DFT results

At the r2SCAN+rVV10 level, Y single atom on free-standing 1L 1T-PtSe₂ with one V_Pt (relaxed adsorption geometry, approach from above) (remark: the atom pulls one of the sheet's from its place) shows a Bader charge on the Y atom of 1.90 e, a Hirshfeld-partitioned spin magnetization on Y of 0.02 μ_B, a total spin moment of the cell of 1 μ_B and a shortest Y-Se distance of 2.74 Å.